Relaxed structures from a DFT study of these cases:
- Pd in place of one Ti atom in the top plane of the Si/Ti-terminated C54-TiSi2(131) surface; axes a < b < c
- Pd in place of one Ti atom 0.6 Å below the Si/Ti-terminated C54-TiSi2(131) surface; axes a < b < c
- Pd in place of one Ti atom 2.8 Å below the Si/Ti-terminated C54-TiSi2(131) surface; axes a < b < c
- Pd in place of one Ti atom 4.6 Å below the Si/Ti-terminated C54-TiSi2(131) surface; axes a < b < c

They can include metastable forms, forms that only their symmetry keeps from distorting, and reference structures, such as a clean host or a free molecule. Many lattices were held, and may come from another functional. Learned potentials proposed many of the starting structures, and made any amorphous part.

A slab (1 Pd, 40 Si and 19 Ti atoms), relaxed in rev-vdW-DF2 with the first 18 atoms held:
60
Lattice="8.3057 0 0 -4.139 8.8658 0 0 0 23.3" pbc="T T F"
Si -1.577 3.965 5.5
Si 1.216 3.954 5.54
Ti 3.972 3.96 5.52
Ti -2.25 8.393 5.52
Si 0.507 8.398 5.5
Si 3.299 8.387 5.54
Si 0.493 1.588 6.075
Si 3.285 1.577 6.115
Ti 6.042 1.582 6.095
Ti -0.18 6.015 6.095
Si 2.576 6.021 6.075
Si 5.368 6.01 6.115
Ti -0.194 3.316 7.821
Si 2.562 3.321 7.801
Si 5.355 3.31 7.841
Si -0.868 7.743 7.841
Ti 1.889 7.749 7.821
Si 4.646 7.754 7.801
Si 4.608 0.957 8.324
Si -1.612 5.389 8.324
Ti 1.864 0.941 8.365
Si 7.421 0.933 8.382
Si 1.199 5.364 8.384
Ti 3.952 5.371 8.372
Si 1.178 2.666 10.132
Ti 3.956 2.676 10.112
Si 6.71 2.668 10.093
Ti -2.272 7.103 10.108
Si 0.478 7.096 10.079
Si 3.258 7.09 10.13
Si 0.466 0.309 10.647
Si 3.252 0.303 10.681
Ti 6.002 0.291 10.686
Ti -0.212 4.729 10.697
Si 2.554 4.724 10.676
Si 5.339 4.73 10.704
Ti -0.206 2.026 12.444
Si 2.536 2.047 12.385
Ti 1.847 6.44 12.397
Si 4.627 6.467 12.423
Si 5.36 2.012 12.471
Si -0.873 6.431 12.475
Si 0.38 8.539 12.878
Si 3.324 8.51 12.918
Si -1.634 4.077 12.969
Ti 3.931 4.092 12.994
Ti -2.291 8.532 12.962
Si 1.216 4.064 13.085
Si 6.602 1.42 14.629
Ti 3.922 1.423 14.679
Ti -2.268 5.849 14.688
Si 0.33 5.874 14.677
Si 1.184 1.379 14.757
Si 3.362 5.84 14.783
Pd 1.894 7.846 14.887
Ti -0.248 3.443 15.262
Si 5.287 3.521 15.305
Si 2.488 3.554 15.295
Si -3.602 7.933 15.307
Si -0.971 7.976 15.33

A slab (1 Pd, 40 Si and 19 Ti atoms), relaxed in rev-vdW-DF2 with the first 18 atoms held:
60
Lattice="8.3057 0 0 -4.139 8.8658 0 0 0 23.3" pbc="T T F"
Si -1.577 3.965 5.5
Si 1.216 3.954 5.54
Ti 3.972 3.96 5.52
Ti -2.25 8.393 5.52
Si 0.507 8.398 5.5
Si 3.299 8.387 5.54
Si 0.493 1.588 6.075
Si 3.285 1.577 6.115
Ti 6.042 1.582 6.095
Ti -0.18 6.015 6.095
Si 2.576 6.021 6.075
Si 5.368 6.01 6.115
Ti -0.194 3.316 7.821
Si 2.562 3.321 7.801
Si 5.355 3.31 7.841
Si -0.868 7.743 7.841
Ti 1.889 7.749 7.821
Si 4.646 7.754 7.801
Si 4.606 0.958 8.32
Si -1.61 5.391 8.322
Ti 1.863 0.942 8.367
Si 7.422 0.929 8.376
Si 1.198 5.364 8.373
Ti 3.949 5.373 8.361
Si 1.182 2.66 10.135
Ti 3.959 2.671 10.113
Si 6.711 2.658 10.086
Ti -2.28 7.113 10.101
Si 0.487 7.097 10.07
Si 3.265 7.099 10.117
Si 2.55 4.733 10.65
Si 0.466 0.315 10.677
Si 3.25 0.303 10.682
Ti 6.007 0.286 10.689
Ti -0.213 4.724 10.696
Si 5.358 4.725 10.699
Si -0.845 6.504 12.343
Si 4.58 6.491 12.289
Si 2.561 2.028 12.393
Ti 1.87 6.453 12.427
Ti -0.214 2.029 12.455
Si 5.355 1.998 12.469
Si -1.646 4.093 12.88
Ti 3.931 4.091 12.938
Si 1.211 4.049 13.021
Ti -2.299 8.534 13.015
Si 0.459 8.504 12.978
Si 3.332 8.479 13.094
Pd -2.279 5.911 14.497
Ti 3.942 1.42 14.669
Si 6.586 1.425 14.651
Si 1.232 1.461 14.724
Si 0.463 5.811 14.698
Si 3.241 5.807 14.696
Ti -0.275 3.47 15.25
Si 5.346 3.566 15.234
Ti 1.851 7.836 15.222
Si 2.585 3.497 15.323
Si -0.85 7.888 15.255
Si 4.54 7.958 15.301

A slab (1 Pd, 40 Si and 19 Ti atoms), relaxed in rev-vdW-DF2 with the first 18 atoms held:
60
Lattice="8.3057 0 0 -4.139 8.8658 0 0 0 23.3" pbc="T T F"
Si -1.577 3.965 5.5
Si 1.216 3.954 5.54
Ti 3.972 3.96 5.52
Ti -2.25 8.393 5.52
Si 0.507 8.398 5.5
Si 3.299 8.387 5.54
Si 0.493 1.588 6.075
Si 3.285 1.577 6.115
Ti 6.042 1.582 6.095
Ti -0.18 6.015 6.095
Si 2.576 6.021 6.075
Si 5.368 6.01 6.115
Ti -0.194 3.316 7.821
Si 2.562 3.321 7.801
Si 5.355 3.31 7.841
Si -0.868 7.743 7.841
Ti 1.889 7.749 7.821
Si 4.646 7.754 7.801
Si 4.606 0.963 8.319
Si -1.611 5.382 8.322
Ti 1.862 0.936 8.363
Si 7.419 0.937 8.38
Si 1.217 5.355 8.396
Ti 3.948 5.376 8.392
Si 0.444 7.122 10.013
Si 1.193 2.648 10.149
Ti 3.962 2.657 10.133
Si 6.721 2.664 10.101
Ti -2.273 7.099 10.104
Si 3.304 7.142 10.071
Si 2.54 4.723 10.589
Si 0.468 0.296 10.689
Si 3.273 0.282 10.719
Ti 6 0.306 10.665
Ti -0.202 4.721 10.674
Si 5.335 4.721 10.678
Pd 1.905 6.486 12.268
Ti -0.21 2.041 12.432
Si 2.513 2.038 12.379
Si -0.919 6.401 12.45
Si 4.699 6.425 12.412
Si 5.342 1.997 12.456
Si 0.444 8.484 12.923
Si -1.626 4.07 12.974
Ti 3.92 4.081 12.975
Ti -2.271 8.475 12.995
Si 1.239 4.109 13.14
Si 3.338 8.475 13.106
Si 1.231 1.396 14.685
Ti 3.949 1.388 14.654
Si 6.569 1.424 14.658
Ti -2.242 5.805 14.691
Si 3.462 5.731 14.955
Si 0.393 5.805 15.049
Ti -0.267 3.431 15.215
Ti 1.887 7.843 15.193
Si -0.805 7.871 15.216
Si 4.564 7.873 15.241
Si 2.491 3.506 15.285
Si 5.191 3.546 15.32

A slab (1 Pd, 40 Si and 19 Ti atoms), relaxed in rev-vdW-DF2 with the first 18 atoms held:
60
Lattice="8.3057 0 0 -4.139 8.8658 0 0 0 23.3" pbc="T T F"
Si -1.577 3.965 5.5
Si 1.216 3.954 5.54
Ti 3.972 3.96 5.52
Ti -2.25 8.393 5.52
Si 0.507 8.398 5.5
Si 3.299 8.387 5.54
Si 0.493 1.588 6.075
Si 3.285 1.577 6.115
Ti 6.042 1.582 6.095
Ti -0.18 6.015 6.095
Si 2.576 6.021 6.075
Si 5.368 6.01 6.115
Ti -0.194 3.316 7.821
Si 2.562 3.321 7.801
Si 5.355 3.31 7.841
Si -0.868 7.743 7.841
Ti 1.889 7.749 7.821
Si 4.646 7.754 7.801
Si 4.557 0.97 8.22
Si 7.464 0.929 8.274
Si -1.618 5.392 8.32
Ti 1.866 0.938 8.376
Si 1.209 5.366 8.39
Ti 3.949 5.375 8.374
Si 6.695 2.691 10.014
Si 1.175 2.671 10.124
Ti 3.97 2.687 10.084
Ti -2.252 7.147 10.106
Si 0.453 7.12 10.052
Si 3.338 7.095 10.197
Si 0.55 0.329 10.715
Si 3.214 0.334 10.691
Pd 6.031 0.288 10.683
Ti -0.186 4.723 10.695
Si 2.551 4.748 10.664
Si 5.378 4.74 10.703
Si 2.592 2.044 12.407
Si -0.844 6.444 12.435
Si 4.655 6.492 12.37
Ti -0.169 2.02 12.495
Si 5.405 1.987 12.497
Ti 1.944 6.451 12.475
Si -1.612 4.084 12.918
Ti 3.962 4.101 12.927
Si 1.234 4.073 13.045
Si 0.461 8.439 13.036
Ti -2.239 8.54 13.004
Si 3.436 8.458 13.264
Ti 3.981 1.384 14.609
Si 6.601 1.428 14.646
Ti -2.215 5.824 14.669
Si 0.416 5.851 14.692
Si 1.273 1.391 14.805
Si 3.403 5.811 14.761
Ti -0.238 3.436 15.206
Si 2.584 3.491 15.236
Si 5.255 3.517 15.256
Ti 1.878 7.849 15.256
Si -0.897 7.946 15.301
Si -3.645 7.898 15.378
